DFT results

Task: estimate the DFT (PBEsol) result for palladium substituting for copper at the (211) twin boundary in θ-CuAl2 (one solute atom per 0.74 nm²) (remark: not checked against measurements).
Answer: E_seg,min (from a substitutional site in bulk CuAl2, negative if bound) -0.13 eV